{"formula": "TaMoGeSi3", "sg": "No. 38", "xc": "DFT-PBEsol", "formation energy from the elements [eV/atom]": -0.4}
{"formula": "Ba2HfTiO6", "sg": "No. 225", "xc": "SevenNet-l3i5 (machine-learned potential)", "formation energy from the elements [eV/atom]": -3.2}